First-principles data

- θ-copper dialuminide (space group I4/mcm, no. 140), Ru in dilute solid solution: r2SCAN (remark: it replaces Cu) ΔH_sol at saturation 1.26 eV, volume change 3.7 Å³ per solute atom, vacancy–solute binding energy at the most strongly binding neighbor site -0.01 eV
- L10 CoPt, Mo in dilute solid solution: r2SCAN (remark: it replaces Co) ΔH_sol at saturation 0.46 eV, volume change 4.3 Å³ per solute atom, magnetic moment of the solute atom -0.5 μ_B
- L12 scandium trialuminide, Pd in dilute solid solution: r2SCAN (remark: it replaces Al) ΔH_sol at saturation 0.08 eV, volume change -1.3 Å³ per solute atom
- SrPtGe (space group P213), dilute B solute on Ge's site: r2SCAN ΔH_sol at saturation 0.27 eV, volume change -16.2 Å³ per solute atom
- D019 Mn₃Ge, Si in dilute solid solution: r2SCAN (remark: it replaces Ge) ΔH_sol at saturation 0.22 eV, volume change -4.8 Å³ per solute atom
- Cu₂MnAl Heusler alloy, Ir in dilute solid solution: r2SCAN (remark: it replaces Cu) ΔH_sol at saturation 0.65 eV, volume change 3.1 Å³ per solute atom, magnetic moment of the solute atom 0.3 μ_B
- rock-salt titanium monocarbide (space group Fm3̄m, no. 225), dilute fluorine substitutional on carbon (F_{C}): r2SCAN ΔH_sol at saturation -0.26 eV, volume change 2.8 Å³ per solute atom
- α-niobium subcarbide (space group Pnma, no. 62), Cu in dilute solid solution: r2SCAN (remark: it replaces Nb) ΔH_sol at saturation 2.60 eV, volume change -4.0 Å³ per solute atom
- tetragonal CaIrZn₃ intermetallic (space group P4/nmm, no. 129), V in dilute solid solution: r2SCAN (remark: it replaces Zn) ΔH_sol at saturation 1.08 eV, volume change 0.9 Å³ per solute atom, magnetic moment of the solute atom 1.9 μ_B
- B2 iron rhodium, Zr in dilute solid solution: r2SCAN (remark: it replaces Fe) ΔH_sol at saturation 1.18 eV, volume change 7.9 Å³ per solute atom, magnetic moment of the solute atom -0.1 μ_B
- C15 TiCo₂, Cu in dilute solid solution: r2SCAN (remark: it replaces Ti) ΔH_sol at saturation -0.10 eV, volume change -3.2 Å³ per solute atom
- monoclinic Co₂Al₉ intermetallic (space group P2₁/c, no. 14), Se in dilute solid solution: r2SCAN (remark: it replaces Al) ΔH_sol at saturation 2.17 eV, volume change 2.6 Å³ per solute atom
- cubic TiW₃ intermetallic (space group Fm3̄m, no. 225), Ga in dilute solid solution: r2SCAN (remark: it replaces W) ΔH_sol at saturation 1.00 eV, volume change -0.5 Å³ per solute atom
- BaIrP (space group P213), dilute Cu solute: r2SCAN (remark: it replaces Ir) ΔH_sol at saturation 0.13 eV, volume change -0.4 Å³ per solute atom
- tetragonal FeNi₈ intermetallic (space group I4/mmm, no. 139), Si in dilute solid solution: r2SCAN (remark: it replaces Fe) ΔH_sol at saturation 0.29 eV, volume change -1.4 Å³ per solute atom
- Ti3ZnN (space group Pm-3m), dilute Sc solute: r2SCAN (remark: it replaces Ti) ΔH_sol at saturation 0.30 eV, volume change 4.6 Å³ per solute atom